Simulation summary

According to HSE06 hybrid DFT, the N2 interstitial in melt-quenched amorphous InGaZnO4 (quench rate: 270 K/ps) (εF at the CBM, chemical potential taken from N2 gas) (remark: a learned potential made the glass; not checked against measurements; without dispersion) has a standard deviation of the energy of formation at charge 0 across sites neighbouring voids of 0.34 eV.